LAK on r2SCAN geometries gives beryllium-doped P6₃mc GaN with 1.39% substitution on the gallium sublattice (6.1×10²⁰ dopant atoms/cm³) (periodic neutral impurities, r2SCAN lattice of the undoped host, spin-orbit coupling neglected) (remark: the same calculation in HSE06 missed its lab check) an energy upshift ΔE of the fundamental absorption edge of 0.146 eV, a hole optical effective mass of 1.52 m₀ and a plasma energy E_p without background dielectric screening of 0.743 eV.
TASK on r2SCAN geometries gives ZnO (P63mc) at a doping level of 2.6×10²¹ cm⁻³ (6.25% substitution of Zn by Mo) (periodic neutral impurities, r2SCAN lattice of the undoped host, spin-orbit coupling neglected) (remark: the same calculation in HSE06 missed its lab check; dopant states pin the Fermi level, so the carrier count is an estimate) a rigid-band blue shift of the absorption edge of the undoped host at the same electron density of 1.636 eV, a m*_e,opt of the undoped host in the RBA at matched carrier density of 0.513 m₀ and a bare plasma frequency ω_p of the pristine host under rigid-band n-type doping to the same carrier density of 2.25 eV.
LAK on r2SCAN geometries gives InGaZnO4 (R3m) with Ti on 11.1% of the Ga sites (1.4×10²¹ cm⁻³) (crystal with Ga and Zn in separate layers, periodic array of neutral dopants, at the undoped r2SCAN lattice, no spin-orbit coupling) (remark: the same calculation in HSE06 missed its lab check) a rigid-band blue shift of the absorption edge of the undoped host at the same electron density of 1.323 eV, a m*_e,opt of the undoped host in the RBA at matched carrier density of 0.466 m₀ and a bare plasma frequency ω_p of the pristine host under rigid-band n-type doping to the same carrier density of 2.01 eV.
TASK on r2SCAN geometries gives F-43m InP containing 6.1×10²⁰ cm⁻³ of Si_P defects (3.12% of P sites) (ordered neutral dopants, r2SCAN+rVV10 lattice parameters of the pristine host, spin-orbit coupling neglected) (remark: the same calculation in HSE06 missed its lab check) an energy upshift ΔE of the fundamental absorption edge of 0.233 eV, a hole optical effective mass of 0.499 m₀ and a plasma energy E_p without background dielectric screening of 1.30 eV.
TASK on r2SCAN geometries gives crystalline InGaZnO4 (R3m) at a substitutional Al doping level of 1.4×10²¹/cm³ (Zn-site fraction 11.1%) (Ga and Zn ordered into separate layers, periodic impurities in the neutral charge state, lattice vectors from r2SCAN before doping, SOC off) (remark: the same calculation in HSE06 missed its lab check) a rigid-band blue shift of the absorption edge of the undoped host at the same electron density of 1.265 eV, a m*_e,opt of the undoped host in the RBA at matched carrier density of 0.476 m₀ and a bare plasma frequency ω_p of the pristine host under rigid-band n-type doping to the same carrier density of 1.99 eV.
r2SCAN gives fluorine-doped P6₃mc ZnO with 2.08% substitution on the oxygen sublattice (8.8×10²⁰ dopant atoms/cm³) (periodic neutral impurities, r2SCAN lattice of the undoped host, spin-orbit coupling neglected) (remark: the same calculation in HSE06 missed its lab check) a rigid-band blue shift of the absorption edge of the undoped host at the same electron density of 1.176 eV, a m*_e,opt of the undoped host in the RBA at matched carrier density of 0.437 m₀ and a bare plasma frequency ω_p of the pristine host under rigid-band n-type doping to the same carrier density of 1.67 eV.
r2SCAN predicts that GaN (P63mc) at a doping level of 2.7×10²¹ cm⁻³ (6.25% substitution of Ga by Si) (periodic neutral impurities, r2SCAN lattice of the undoped host, spin-orbit coupling neglected) (remark: the same calculation in HSE06 missed its lab check) has a rigid-band blue shift of the absorption edge of the undoped host at the same electron density of 2.209 eV, a m*_e,opt of the undoped host in the RBA at matched carrier density of 0.638 m₀ and a bare plasma frequency ω_p of the pristine host under rigid-band n-type doping to the same carrier density of 2.44 eV.
LAK on r2SCAN geometries predicts that In2O3 (Ia-3) with Cl on 2.08% of the O sites (9.5×10²⁰ cm⁻³) (periodic array of neutral dopants, at the undoped r2SCAN lattice, no spin-orbit coupling) (remark: the same calculation in HSE06 missed its lab check) has a rigid-band blue shift of the absorption edge of the undoped host at the same electron density of 1.184 eV, a m*_e,opt of the undoped host in the RBA at matched carrier density of 0.392 m₀ and a bare plasma frequency ω_p of the pristine host under rigid-band n-type doping to the same carrier density of 1.83 eV.
LAK on r2SCAN geometries predicts that Zn-site-doped InGaZnO4 (R3m, Hf/(Hf + Zn) = 6.25 at.%, N_Hf = 7.7×10²⁰ cm⁻³) (Ga and Zn ordered into separate layers, periodic impurities in the neutral charge state, lattice vectors from r2SCAN before doping, SOC off) (remark: the same calculation in HSE06 missed its lab check) has a rigid-band blue shift of the absorption edge of the undoped host at the same electron density of 1.409 eV, a m*_e,opt of the undoped host in the RBA at matched carrier density of 0.497 m₀ and a bare plasma frequency ω_p of the pristine host under rigid-band n-type doping to the same carrier density of 2.06 eV.
HSE06 on r2SCAN geometries predicts that F-43m InAs containing 5.6×10²⁰ cm⁻³ of Mg_In defects (3.12% of In sites) (ordered neutral dopants, r2SCAN+rVV10 lattice parameters of the pristine host, spin-orbit coupling neglected) (remark: this method missed its lab check) has an energy upshift ΔE of the fundamental absorption edge of 0.438 eV, a hole optical effective mass of 0.460 m₀ and a plasma energy E_p without background dielectric screening of 1.29 eV.
HSE06 on r2SCAN geometries predicts that monoclinic Ga2O3 (β phase, C2/m) with a substitutional Ge density of 9.5×10²⁰/cm³ (2.5% of the Ga lattice sites) (periodically repeated neutral dopants, site with 4 O neighbors and point symmetry m, r2SCAN lattice constants of the pristine host, no SOC) (remark: this method missed its lab check; another form is close in energy, and other methods may prefer it) has a rigid-band blue shift of the absorption edge of the undoped host at the same electron density of 1.058 eV, a m*_e,opt of the undoped host in the RBA at matched carrier density of 0.413 m₀ and a bare plasma frequency ω_p of the pristine host under rigid-band n-type doping to the same carrier density of 1.78 eV.
TASK on r2SCAN geometries gives InAs (F-43m) with Mg on 6.25% of the In sites (1.1×10²¹ cm⁻³) (periodic array of neutral dopants, at the undoped r2SCAN+rVV10 lattice, no spin-orbit coupling) (remark: the same calculation in HSE06 missed its lab check) a Burstein–Moss shift of the undoped host at the same hole concentration in the rigid-band approximation of 0.574 eV, an optical effective mass of the undoped host at the same hole concentration in the rigid-band approximation of 0.484 m₀ and an unscreened Drude plasma frequency of the pure host with equivalent rigid-band hole doping of 1.78 eV.